According to optB88-vdW on rev-vdW-DF2 geometries, an ordered monolayer of the sulfonic acid C4H10O3S (R-SO3H → RSO3* + ½ H2, R = butyl) on bare NiAl(110) surface (remark: not checked against measurements; a small difference, which magnifies errors) has a reaction energy ΔE$_{r}$ per molecule inserted into the monolayer (from 3.46 to 4.33 molecules/nm², negative if downhill) of -2.3 eV.
At the BEEF-vdW on rev-vdW-DF2 geometries level, an ordered monolayer of the sulfonic acid C12H26O3S (R-SO3H → RSO3* + ½ H2, R = dodecyl) on bare RuAl(110) (remark: not checked against measurements; r2SCAN+rVV10's magnetism here may be an artefact; a small difference, which magnifies errors) shows a reaction energy ΔE$_{r}$ per molecule inserted into the monolayer (from 3.19 to 3.99 molecules/nm², negative if downhill) of -1.8 eV.
According to rev-vdW-DF2, an ordered monolayer of the carboxylic acid C7HF5O2 (R-COOH → RCOO* + ½ H2, R = pentafluorophenyl) on bare Ir(111) (remark: not checked against measurements; a thicker slab probably binds a little more strongly; a small difference, which magnifies errors) has a reaction energy ΔE$_{r}$ per molecule inserted into the monolayer (from 2.62 to 3.14 molecules/nm², negative if downhill) of -1.8 eV and a reaction energy ΔE$_{r}$ per molecule inserted into the monolayer (from 3.14 to 3.93 molecules/nm², negative if downhill) of -1.7 eV.
At the r²SCAN+rVV10 on rev-vdW-DF2 geometries level, an ordered monolayer of the phosphonic acid C10H6F17O3P (R-PO(OH)2 → RPO3H* + ½ H2, R = 1H,1H,2H,2H-perfluorodecyl) on bare θ-TaN(0001), ending in Ta (remark: not checked against measurements; the uncoated surface has a lower, rebuilt form; a small difference, which magnifies errors; at one density or more, a head's P has sunk onto the metal, so it's no plain phosphonate; at one density or more, a packing that reacted further is lower, so the layer may not last; at one density or more, a proton has passed between the heads, so the equation gives their average form) shows a reaction energy ΔE$_{r}$ per molecule inserted into the monolayer (from 3.36 to 3.84 molecules/nm², negative if downhill) of -7.9 eV.
According to BEEF-vdW on rev-vdW-DF2 geometries, an ordered monolayer of the phosphonic acid C12H24F3O3P (R-PO(OH)2 → RPO3H* + H*, R = 12,12,12-trifluorododecyl, H* on a surface anion) on uncoated wurtzite-phase ZnO (10$\bar{1}$0) (remark: not checked against measurements; a small difference, which magnifies errors; at one density or more, protons moved, so the layer isn't quite the equation's product) has a reaction energy ΔE$_{r}$ per molecule inserted into the monolayer (from 2.39 to 2.98 molecules/nm², negative if downhill) of -3.8 eV and a reaction energy ΔE$_{r}$ per molecule inserted into the monolayer (from 2.98 to 3.98 molecules/nm², negative if downhill) of -1.9 eV.
According to r²SCAN+rVV10 on rev-vdW-DF2 geometries, an ordered monolayer of the alcohol C4H10O (R-OH → RO* + H*, R = butyl, H* on a surface anion) on bare rutile TiO2(110) (remark: not checked against measurements; sensitive to the slab's thickness; a small difference, which magnifies errors; at one density or more, protons moved, so the layer isn't quite the equation's product) has a reaction energy ΔE$_{r}$ per molecule inserted into the monolayer (from 2.61 to 3.49 molecules/nm², negative if downhill) of -1.7 eV.
At the r²SCAN+rVV10 on rev-vdW-DF2 geometries level, an ordered monolayer of the phosphonic acid C6H6F9O3P (R-PO(OH)2 → RPO3H* + ½ H2, R = 1H,1H,2H,2H-perfluorohexyl) on bare Pt(111) (remark: not checked against measurements; a small difference, which magnifies errors) shows a reaction energy ΔE$_{r}$ per molecule inserted into the monolayer (from 2.50 to 3.00 molecules/nm², negative if downhill) of -1.6 eV and a reaction energy ΔE$_{r}$ per molecule inserted into the monolayer (from 3.00 to 3.75 molecules/nm², negative if downhill) of -1.5 eV.
At the rev-vdW-DF2 level, an ordered monolayer of the carboxylic acid C8H8O2 (R-COOH → RCOO* + H*, R = benzyl, H* on a surface anion) on clean monoclinic WO$_{3}$(001) (remark: not checked against measurements; a small difference, which magnifies errors; at one density or more, protons moved, so the layer isn't quite the equation's product) shows a reaction energy ΔE$_{r}$ per molecule inserted into the monolayer (from 1.84 to 3.69 molecules/nm², negative if downhill) of -1.7 eV.
At the r²SCAN+rVV10 on rev-vdW-DF2 geometries level, an ordered monolayer of the carboxylic acid C5H10O2 (R-COOH → RCOO* + ½ H2, R = butyl) on bare Cu(110) (remark: not checked against measurements; a thicker slab binds a little more weakly; a small difference, which magnifies errors) shows a reaction energy ΔE$_{r}$ per molecule inserted into the monolayer (from 3.72 to 4.46 molecules/nm², negative if downhill) of -1.8 eV and a reaction energy ΔE$_{r}$ per molecule inserted into the monolayer (from 4.46 to 5.58 molecules/nm², negative if downhill) of -1.5 eV.
At the BEEF-vdW on rev-vdW-DF2 geometries level, an ordered monolayer of the amine C8H19N (R-NH2 → RNH2*, R = octyl) on bare CoSi2(111), ending in a Si-Co-Si trilayer (remark: not checked against measurements; a small difference, which magnifies errors; at one density or more, not every molecule is bonded to the surface) shows a reaction energy ΔE$_{r}$ per molecule inserted into the monolayer (from 3.28 to 4.10 molecules/nm², negative if downhill) of -0.9 eV and a reaction energy ΔE$_{r}$ per molecule inserted into the monolayer (from 4.10 to 5.47 molecules/nm², negative if downhill) of 2.4 eV.
At the rev-vdW-DF2 level, an ordered monolayer of the amine C4H11N (R-NH2 → RNH2*, R = butyl) on bare Cu2O(111) (remark: not checked against measurements; a non-stoichiometric surface may be more stable; a small difference, which magnifies errors; at one density or more, not every molecule is bonded to the surface; at one density or more, includes a rearrangement of the surface) shows a reaction energy ΔE$_{r}$ per molecule inserted into the monolayer (from 3.23 to 4.84 molecules/nm², negative if downhill) of -0.7 eV.
According to rev-vdW-DF2, an ordered monolayer of the phosphonic acid C4H11O3P (R-PO(OH)2 → RPO3* + H2, R = butyl) on Ta(110) (clean surface) (remark: not checked against measurements; a small difference, which magnifies errors) has a reaction energy ΔE$_{r}$ per molecule inserted into the monolayer (from 3.72 to 4.35 molecules/nm², negative if downhill) of -2.6 eV and a reaction energy ΔE$_{r}$ per molecule inserted into the monolayer (from 4.35 to 5.21 molecules/nm², negative if downhill) of -2.2 eV.
According to BEEF-vdW on rev-vdW-DF2 geometries, an ordered monolayer of the amine C8H19N (R-NH2 → RNH2*, R = octyl) on Ti(0001) (clean surface) (remark: not checked against measurements; r2SCAN+rVV10's magnetism here may be an artefact; a small difference, which magnifies errors; at one density or more, without spin, though the layer may be magnetic) has a reaction energy ΔE$_{r}$ per molecule inserted into the monolayer (from 3.85 to 4.49 molecules/nm², negative if downhill) of -1.5 eV and a reaction energy ΔE$_{r}$ per molecule inserted into the monolayer (from 4.49 to 5.39 molecules/nm², negative if downhill) of 0.2 eV.
According to optB88-vdW on rev-vdW-DF2 geometries, an ordered monolayer of the thiol C10H5F17S (R-SH → RS* + H*, R = 1H,1H,2H,2H-perfluorodecyl, H* on a surface anion) on bare tetragonal SrTiO3(001), SrO-ended (remark: not checked against measurements; a small difference, which magnifies errors) has a reaction energy ΔE$_{r}$ per molecule inserted into the monolayer (from 1.65 to 2.20 molecules/nm², negative if downhill) of -2.3 eV and a reaction energy ΔE$_{r}$ per molecule inserted into the monolayer (from 2.20 to 3.30 molecules/nm², negative if downhill) of -1.8 eV.
According to r²SCAN+rVV10 on rev-vdW-DF2 geometries, an ordered monolayer of the thiol C2H6S (R-SH → RS* + H*, R = ethyl, H* on a surface anion) on bare GaN(10$\bar{1}$0) surface (remark: not checked against measurements; a small difference, which magnifies errors) has a reaction energy ΔE$_{r}$ per molecule inserted into the monolayer (from 2.43 to 3.04 molecules/nm², negative if downhill) of -3.2 eV and a reaction energy ΔE$_{r}$ per molecule inserted into the monolayer (from 3.04 to 4.06 molecules/nm², negative if downhill) of -2.9 eV.
At the optB88-vdW on rev-vdW-DF2 geometries level, an ordered monolayer of the carboxylic acid C13H26O2 (R-COOH → RCOO* + ½ H2, R = dodecyl) on Re(0001) (clean surface) (remark: not checked against measurements; a small difference, which magnifies errors) shows a reaction energy ΔE$_{r}$ per molecule inserted into the monolayer (from 3.81 to 4.36 molecules/nm², negative if downhill) of -2.9 eV and a reaction energy ΔE$_{r}$ per molecule inserted into the monolayer (from 4.36 to 5.08 molecules/nm², negative if downhill) of -2.6 eV.
At the optB88-vdW on rev-vdW-DF2 geometries level, an ordered monolayer of the amine C6H7N (R-NH2 → RNH2*, R = phenyl) on clean rutile GeO$_{2}$(110) (remark: not checked against measurements; sensitive to the slab's thickness; a small difference, which magnifies errors; at one density or more, not every molecule is bonded to the surface) shows a reaction energy ΔE$_{r}$ per molecule inserted into the monolayer (from 2.80 to 3.74 molecules/nm², negative if downhill) of -0.9 eV and a reaction energy ΔE$_{r}$ per molecule inserted into the monolayer (from 3.74 to 4.20 molecules/nm², negative if downhill) of -0.7 eV.
At the rev-vdW-DF2 level, an ordered monolayer of the phosphonic acid C11H26NO3P (R-PO(OH)2 → RPO3H* + ½ H2, R = 11-aminoundecyl) on Ni(111) (clean surface) (remark: not checked against measurements; a small difference, which magnifies errors) shows a reaction energy ΔE$_{r}$ per molecule inserted into the monolayer (from 3.21 to 3.85 molecules/nm², negative if downhill) of -2.0 eV and a reaction energy ΔE$_{r}$ per molecule inserted into the monolayer (from 3.85 to 4.81 molecules/nm², negative if downhill) of -2.8 eV.
At the rev-vdW-DF2 level, an ordered monolayer of the carboxylic acid C7HF5O2 (R-COOH → RCOO* + H*, R = pentafluorophenyl, H* on a surface anion) on clean monoclinic HfO$_{2}$(001) (remark: not checked against measurements; the surface may rebuild to a lower form; a small difference, which magnifies errors; at one density or more, includes a rearrangement of the surface) shows a reaction energy ΔE$_{r}$ per molecule inserted into the monolayer (from 2.53 to 3.79 molecules/nm², negative if downhill) of -2.3 eV.
According to BEEF-vdW on rev-vdW-DF2 geometries, an ordered monolayer of the carboxylic acid C9H18O2 (R-COOH → RCOO* + ½ H2, R = octyl) on bare (001) facet of the β polymorph of Mo$_{2}$N (remark: not checked against measurements; r2SCAN+rVV10's magnetism here may be an artefact; the uncoated surface has a lower, rebuilt form; a small difference, which magnifies errors) has a reaction energy ΔE$_{r}$ per molecule inserted into the monolayer (from 3.69 to 5.54 molecules/nm², negative if downhill) of -2.2 eV.
At the optB88-vdW on rev-vdW-DF2 geometries level, an ordered monolayer of C6H6O (R-OH → RO* + H*, R = phenyl, H* on a surface anion) on clean rutile SnO$_{2}$(110) (remark: not checked against measurements; sensitive to the slab's thickness; a small difference, which magnifies errors) shows a reaction energy ΔE$_{r}$ per molecule inserted into the monolayer (from 2.33 to 3.11 molecules/nm², negative if downhill) of -1.5 eV and a reaction energy ΔE$_{r}$ per molecule inserted into the monolayer (from 3.11 to 4.66 molecules/nm², negative if downhill) of -1.4 eV.
At the optB88-vdW on rev-vdW-DF2 geometries level, an ordered monolayer of the phosphonic acid C10H6F17O3P (R-PO(OH)2 → RPO3* + H2, R = 1H,1H,2H,2H-perfluorodecyl) on bare Ag(111) (remark: not checked against measurements; a small difference, which magnifies errors) shows a reaction energy ΔE$_{r}$ per molecule inserted into the monolayer (from 2.32 to 2.78 molecules/nm², negative if downhill) of -1.7 eV and a reaction energy ΔE$_{r}$ per molecule inserted into the monolayer (from 2.78 to 3.47 molecules/nm², negative if downhill) of -1.5 eV.
At the BEEF-vdW on rev-vdW-DF2 geometries level, an ordered monolayer of the amine C18H39N (R-NH2 → RNH2*, R = octadecyl) on bare ZrN(100) surface (remark: not checked against measurements; a small difference, which magnifies errors) shows a reaction energy ΔE$_{r}$ per molecule inserted into the monolayer (from 3.18 to 3.82 molecules/nm², negative if downhill) of -1.8 eV and a reaction energy ΔE$_{r}$ per molecule inserted into the monolayer (from 3.82 to 4.77 molecules/nm², negative if downhill) of -2.3 eV.
According to rev-vdW-DF2, an ordered monolayer of the carboxylic acid C7HF5O2 (R-COOH → RCOO* + ½ H2, R = pentafluorophenyl) on Rh(111) (clean surface) (remark: not checked against measurements; a small difference, which magnifies errors) has a reaction energy ΔE$_{r}$ per molecule inserted into the monolayer (from 2.68 to 3.22 molecules/nm², negative if downhill) of -1.8 eV and a reaction energy ΔE$_{r}$ per molecule inserted into the monolayer (from 3.22 to 4.02 molecules/nm², negative if downhill) of -1.9 eV.